Computed values

According to r2SCAN, Y2Zr3O9 [P1] has a density of 5.67 g/cm³ and a cohesive energy of 7.41 eV/atom.

According to r²SCAN+D4, AlGeTe [R-3m] has a density of 4.45 g/cm³ and an energy above competing phases of -36 meV/atom.

At the r²SCAN+rVV10 level, double perovskite Ca2ZnWO6 shows a density of 6.12 g/cm³, an energy above competing phases of 0 meV/atom and a cohesive energy of 5.92 eV/atom.

At the r²SCAN+D4 level, Al(SeH)Se [Pma2] shows a density of 3.53 g/cm³ and an energy above competing phases of 7 meV/atom.

According to PBE, uranium trisilicide (USi3) [Pm-3m] has a density of 8.21 g/cm³, an energy above competing phases of -128 meV/atom, a cohesive energy of 5.37 eV/atom and a states at Fermi level of 0.81 per eV per atom. Experiment gives USi3 (Pm-3m) a density of 8.15 g/cm³ (cubic, theoretical density).

According to r²SCAN+rVV10, tungsten oxytetrabromide (WOBr4) [I4] has a density of 5.50 g/cm³, an energy above competing phases of -31 meV/atom and a cohesive energy of 3.86 eV/atom.

According to rev-vdW-DF2, thallium fluoride (TlF) [P-43m] has a density of 8.41 g/cm³. Experimentally, TlF (Pbcm) has a density of 8.4 g/cm³.

According to r²SCAN+rVV10, TiTa2W [Fm-3m] has a density of 14.53 g/cm³, a cohesive energy of 7.51 eV/atom and a states at Fermi level of 1.106 per eV per atom.

At the r²SCAN+rVV10 level, β-magnesium silicide shows a density of 2.01 g/cm³, an energy above competing phases of -78 meV/atom and a cohesive energy of 3.02 eV/atom. Experiment gives Mg2Si (Fm-3m) a density of 1.94 g/cm³ (cubic, 298 K).

According to r²SCAN+D4, Ag2HgSI2 [Cmc2_1] has a density of 6.26 g/cm³ and an energy above competing phases of 1 meV/atom. In the lab, Ag2HgSI2 (orthorhombic) shows a density of 6.35 g/cm³ (X-ray density).

According to r2SCAN, Y4NiCu3Si4 [Pmm2] has a density of 5.34 g/cm³, an energy above competing phases of 22 meV/atom, a cohesive energy of 5.03 eV/atom and a states at Fermi level of 0.57 per eV per atom.

At the r2SCAN level, BaSeS3 [R3m] shows a density of 3.83 g/cm³, an energy above competing phases of 62 meV/atom and a cohesive energy of 3.65 eV/atom.

According to r2SCAN, Li7NiMo2O10 [P-1] has a density of 4.32 g/cm³, an energy above competing phases of 32 meV/atom and a cohesive energy of 4.91 eV/atom.

According to rev-vdW-DF2, GaBS2 [P3m1] has a density of 3.46 g/cm³.

At the r2SCAN level, SrMg2Pd3 [P6/mmm] shows a density of 6.32 g/cm³, an energy above competing phases of 74 meV/atom, a cohesive energy of 3.53 eV/atom and a states at Fermi level of 0.33 per eV per atom.

At the PBE level, Y3Si2 [P4/mbm] shows a density of 4.51 g/cm³, an energy above competing phases of 23 meV/atom, a cohesive energy of 5.07 eV/atom and a states at Fermi level of 0.91 per eV per atom.

According to r2SCAN, ScNiSi2 [Cmcm] has a density of 4.51 g/cm³, an energy above competing phases of -10 meV/atom and a states at Fermi level of 0.35 per eV per atom.

At the r2SCAN level, lithium fluoride (LiF) [P6_3/mmc] shows a density of 2.67 g/cm³, an energy above competing phases of 38 meV/atom and a cohesive energy of 4.36 eV/atom. As measured, LiF (Fm-3m) has a density of 2.635 g/cm³ (298 K) and a cohesive energy of 854.33 kJ/mol (298.15 K, atomisation enthalpy at 298 K).

At the r²SCAN+rVV10 level, Be(N3)Cl [C2/m] shows a density of 1.84 g/cm³, an energy above competing phases of 320 meV/atom and a cohesive energy of 4.34 eV/atom.

According to r2SCAN, Tl2Sb [Pnma] (no spin) has a density of 9.17 g/cm³, a cohesive energy of 2.24 eV/atom and a states at Fermi level of 0.302 per eV per atom.

According to r2SCAN, CuC4N3 [Ima2] has a density of 2.24 g/cm³, an energy above competing phases of 432 meV/atom and a cohesive energy of 5.66 eV/atom.

According to r2SCAN, thorium hexaboride (ThB6) [Pm-3m] has a density of 7.12 g/cm³, an energy above competing phases of -32 meV/atom, a cohesive energy of 6.66 eV/atom and a states at Fermi level of 0.21 per eV per atom. Experimentally, it has a density of 7.1 g/cm³ (given as specific gravity) and a cohesive energy of 6.26 eV per atom (cubic, atomization energy from thermochemical data at 298 K).

At the r²SCAN+rVV10 level, BaGe3 [P6_3/mmc] shows a density of 5.78 g/cm³, an energy above competing phases of 65 meV/atom, a cohesive energy of 4.02 eV/atom and a states at Fermi level of 0.33 per eV per atom.

At the r2SCAN level, Sc2Sb [P4/nmm] shows a density of 5.04 g/cm³, an energy above competing phases of -31 meV/atom, a cohesive energy of 4.43 eV/atom and a states at Fermi level of 0.62 per eV per atom.